* scandium tantalate (Pbcn, No. 60): MACE-MPA-0 (machine-learned potential) VRH shear modulus G 104.0 GPa, Hill Young's modulus EH 264.5 GPa, ν (Hill average) 0.272, aggregate compressional wave velocity VP 6.993 km/s, S-wave velocity of the polycrystalline material 3.912 km/s, Debye temperature ΘD from the average sound velocity 569.3 K
* boron arsenide (P-6m2, No. 187): GFN1-xTB (tight binding) VRH shear modulus G 36.60 GPa, Hill Young's modulus EH 94.18 GPa, C11 395.8 GPa, C12 154.4 GPa, C13 0.55 GPa [measured: BAs (cubic, F-43m): Young's modulus 388 GPa (single crystal); BAs (zincblende, F-43m): shear modulus 128 GPa (single crystal, averaged)]